rev-vdW-DF2 run on CH2NH2* → CH2NH* + H* on Al/Rh-terminated RhAl(110) (remark: not checked against measurements) finished: reaction energy for separately adsorbed reactants and products = -0.09 eV
RPBE//rev-vdW-DF2 run on reaction H2* + Cl* → HCl* + H* on Si-terminated tetragonal WSi2(112) (remark: not checked against measurements) finished: reaction energy for separately adsorbed reactants and products = 0.77 eV
r2SCAN+rVV10 run on H12Si108 model of a-Si:H with 10% H, reaction Si-H + H2 → Si-H + H2 of one molecule with one Si-H bond, at one representative 1.5 Å bond, attacked Si with bond lengths Si–H 1.50 Å and Si–Si 2.33, 2.35 and 2.48 Å, leaving H bonded to 1 Si (remark: this method missed its lab check on reaction energies; a learned potential made the glass; some cells of the glass have a lower form; an exchange, so it measures only a rearrangement of the glass) finished: energy change on reaction (starting from the free gas and the empty glass, by-product lost to the gas phase, negative if energetically favoured) = 0.00 eV
HSE06-D3(BJ)//r2SCAN+rVV10 run on model native oxide of Mo: a-MoO3, 4.1 OH nm⁻², reaction O-[C3H9Si]* + Hf(NMe2)4 → O-Hf(NMe2)3* + [C3H9Si]NMe2 (Hf(NMe2)4 = tetrakis(dimethylamido)hafnium) at a full inhibitor layer of (dimethylamino)trimethylsilane (bound by SiMe3(NMe2) + H* → SiC3H9* + C2H7N; 2.7 per nm²), A = 1.46 nm² per cell (remark: not checked against measurements; its electronic state is in doubt; one patch of a glass that a learned potential made) finished: energy of the separated products relative to the separated reactants = -0.92 eV
RPBE//rev-vdW-DF2 run on decomposition of adsorbed Rh(CO)4 to adsorbed Rh(CO)3 and adsorbed CO on Rh(111) with 4.0 preadsorbed O atoms per nm², in-plane cell area 1.01 nm² (remark: this method puts whole depositions too far uphill; a ligand is bound by another atom than usual; the layer rearranges into a higher form than its reference, and a lower one may exist; the search may have missed a lower arrangement of the layer) finished: reaction energy for separately adsorbed reactants and products = -0.35 eV
rev-vdW-DF2 run on the reaction CHCHCC* → C2H2* + C2* on Si-terminated CoSi2(111) (remark: not checked against measurements) finished: reaction energy for separately adsorbed reactants and products = 0.13 eV
optB88-vdW//rev-vdW-DF2 run on dissociation of adsorbed SiClN(CH3)2 into adsorbed N(CH3)2 and SiCl on Si-terminated C49 TiSi2(021) (lattice parameters a < c < b) (remark: not checked against measurements) finished: reaction energy for separately adsorbed reactants and products = -0.34 eV
r2SCAN+rVV10//rev-vdW-DF2 run on SiHCH3(a) → CH3(a) + SiH(a) on the cobalt (0001) surface (remark: not checked against measurements) finished: reaction energy for separately adsorbed reactants and products = 0.47 eV
rev-vdW-DF2 run on surface reaction CH3C(C)NCCHN_ads → CH3C(C)NC_ads + HCN_ads at the Al/Co-terminated (110) surface of CoAl (remark: not checked against measurements; the program warned about an electronic state) finished: reaction energy for separately adsorbed reactants and products = -0.44 eV
optB88-vdW//rev-vdW-DF2 run on the reaction CH2CHCHC* → CHCHCHC* + H* on W(110) (remark: not checked against measurements) finished: reaction energy for separately adsorbed reactants and products = -0.76 eV
RPBE//rev-vdW-DF2 run on CF3C(O)2CHC(O)CF(O)O(a) → CF3C(O)2CHCO(a) + OCFO(a) on the copper (111) surface (remark: not checked against measurements) finished: reaction energy for separately adsorbed reactants and products = -1.85 eV
rev-vdW-DF2//r2SCAN+rVV10 run on amorphous SiO2 with 4.1 × 10¹⁴ F atoms/cm², reaction Ru(tmm)(CO)3 → Ru(tmm)(CO)2* + CO (Ru(tmm)(CO)3 = tricarbonyl(trimethylenemethane)ruthenium), A = 1.45 nm² per cell (remark: not checked against measurements; one patch of a glass that a learned potential made; the slab has a lower form) finished: reaction energy from the separated reactants to the adsorbed products = 1.27 eV, energy of the separated products relative to the separated reactants = 1.41 eV, product desorption energy = 0.14 eV
RPBE//rev-vdW-DF2 run on loss of one Cl atom from adsorbed AlH2Cl to the Ru(0001) surface, leaving AlH2* and Cl* (remark: this method puts whole depositions too far uphill) finished: reaction energy for separately adsorbed reactants and products = 0.63 eV
ωB97M-V//r2SCAN+rVV10 run on amorphous Si3N4 with 4.3 NH2 and 4.3 NH per 100 Å² of surface, reaction N-H* + Ru(dmpd)2 → N-Ru(dmpd)* + Hdmpd (Ru(dmpd)2 = bis(2,4-dimethylpentadienyl)ruthenium) at a full inhibitor layer of acetic acid (bound by AcOH + NH2* → C2H3O2* + NH3; 4.3 per nm²), A = 1.16 nm² per cell (remark: not checked against measurements; its edge-sharing tetrahedra may be unusually reactive; one patch of a glass that a learned potential made; the slab has a lower form) finished: energy of the separated products relative to the separated reactants = 1.53 eV
optB88-vdW//r2SCAN+rVV10 run on clean TiN(100) surface, reaction [C6H6N]* + MoOF4 → F* + [C6H6N]MoOF3* at a full inhibitor layer of aniline (bound by aniline → C6H6N* + ½ H2; 4.5 per nm²), A = 1.78 nm² per cell (remark: not checked against measurements; in the adsorbed product the ligand only bridges to the surface; other bonds change too) finished: reaction energy from the separated reactants to the adsorbed products = -1.88 eV
HSE06-D3(BJ)//r2SCAN+rVV10 run on Si(111):F with one F per top Si, etch step (*Si)3Si• + FNO(g) → (*Si)3SiF + NO(g) (the dangling bond taking F from FNO), surface area of 1.15 nm² per cell (remark: not checked against measurements) finished: net reaction energy including product desorption, relative to the separated reactants = -2.89 eV, energy of the adsorbed product state with respect to the separated reactants = -2.98 eV, desorption energy (E_des) of the gas-phase product = 0.10 eV
rev-vdW-DF2 run on MoNF2* → MoF2* + N* on the Mo/N-terminated β-Mo2N(001) surface (remark: this method puts whole depositions too far uphill) finished: reaction energy for separately adsorbed reactants and products = -0.02 eV
r2SCAN+rVV10 run on amorphous HfO2 with 6.7×10¹⁴ OH/cm², reaction MoOF4 → MoOF3* + F*, A = 1.19 nm² per cell (remark: not checked against measurements; one patch of a glass that a learned potential made; other bonds change too) finished: reaction energy from the separated reactants to the adsorbed products = -2.39 eV
r2SCAN+rVV10//rev-vdW-DF2 run on elementary step H2O* → OH* + H* on the N-terminated (10-11) surface of ε-phase TaN (remark: not checked against measurements) finished: reaction energy for separately adsorbed reactants and products = -1.92 eV
RPBE//rev-vdW-DF2 run on surface reaction cyclo[CH2CH2CH2CH2CH2CH2](ads) → cyclo[CH2CH2CH2CH2CH2CH](ads) + H(ads) on tetragonal MoSi2(112) (Si termination) (remark: not checked against measurements) finished: reaction energy for separately adsorbed reactants and products = -0.50 eV
optB88-vdW//rev-vdW-DF2 run on the reaction Al(Me-amd)Cl2* → Al(Me-amd)Cl* + Cl* on Al-terminated θ-CuAl2(001), Me-amd: N,N'-dimethylacetamidinate (remark: this method puts whole depositions too far uphill) finished: reaction energy for separately adsorbed reactants and products = -0.06 eV
optB88-vdW//r2SCAN+rVV10 run on Si0.5Ge0.5(100)-(2×1), with one H on each dimer atom, reaction Si-H* + SiHCl3 → Si-Cl* + SiH2Cl2, 1.22 nm² cell (remark: not checked against measurements; one random arrangement of the alloy) finished: reaction energy from the separated reactants to the adsorbed products = -0.40 eV, energy of the separated products relative to the separated reactants = -0.07 eV, product desorption energy = 0.33 eV
rev-vdW-DF2//r2SCAN+rVV10 run on amorphous AlOF, ligand transfer F* + Hacac → acac* + HF, which hands acac to a top Al atom (originally bonded to 4 F and 2 O), 1.39 nm² cell (remark: not checked against measurements; one site of one small amorphous model; other bonds change too; the product has a lower form; the starting site has a lower form) finished: net reaction energy including product desorption, relative to the separated reactants = 0.43 eV
RPBE//rev-vdW-DF2 run on decomposition of adsorbed HCOOH to adsorbed HCO and adsorbed OH on Mo(110) with 7.1 preadsorbed F atoms per nm², in-plane cell area 1.12 nm² (remark: not checked against measurements; the layer rearranges into a higher form than its reference, and a lower one may exist) finished: reaction energy for separately adsorbed reactants and products = -1.10 eV
RPBE//rev-vdW-DF2 run on the reaction (CH3)3CNH2* → CH3C(CH2)(CH3)NH2* + H* on Ni(111) (remark: not checked against measurements) finished: reaction energy for separately adsorbed reactants and products = 0.58 eV
RPBE//rev-vdW-DF2 run on the reaction CH2CHCH2* + O* → CH2CHCH* + OH* on Ir(111) (remark: not checked against measurements) finished: reaction energy for separately adsorbed reactants and products = 0.19 eV
optB88-vdW//rev-vdW-DF2 run on SiH2I2* → SiHI2* + H* step on the Si-terminated RhSi(011) slab (MnP prototype, axes b < a < c) (remark: not checked against measurements) finished: reaction energy for separately adsorbed reactants and products = -1.31 eV
optB88-vdW//rev-vdW-DF2 run on reaction Sc(cyclo[CCHCHCHCH])(Me-amd)(Cp)* → Sc(Me-amd)(Cp)* + cyclo[CCHCHCHCH]* on Al/Sc-terminated Al3Sc(111), Me-amd: N,N'-dimethylacetamidinate (remark: this method puts whole depositions too far uphill) finished: reaction energy for separately adsorbed reactants and products = 0.11 eV
PBE0-D3(BJ) on r2SCAN+rVV10 geometries run on amorphous SiBCN containing 8 atomic percent hydrogen (modeled as Si28B24N54C8H10), reaction Si-N + H2O → Si-OH + H-N of one molecule with one Si-N bond, one typical scissile bond (1.72 Å), attack at Si bearing 3 N and 1 C, leaving-group N attached to 1 B and 2 Si at 108° and 117° to the scissile bond (remark: the same calculation in r2SCAN+rVV10 missed its lab check on reaction energies; the glass is a bond-switching model; other bonds change too; this glass's gap and easiest reactions may be those of defects; the attacked bond doesn't fully break) finished: reaction energy relative to the gas-phase molecule and the pristine glass (negative = exothermic) = 0.45 eV
RPBE//rev-vdW-DF2 run on the reaction CHNH* → CH* + NH* on Al/Ni-terminated NiAl(110) (remark: not checked against measurements) finished: reaction energy for separately adsorbed reactants and products = -0.32 eV
RPBE//rev-vdW-DF2 run on H loss from SiHBr* to give SiBr* and H* on the Si-terminated (210) facet of TiSi (axis convention b < c < a) (remark: not checked against measurements) finished: reaction energy for separately adsorbed reactants and products = 0.21 eV
RPBE//rev-vdW-DF2 run on surface reaction CH3CH_ads → CH3_ads + CH_ads at the Co/Si-terminated (100) surface of CoSi (remark: not checked against measurements) finished: reaction energy for separately adsorbed reactants and products = 0.24 eV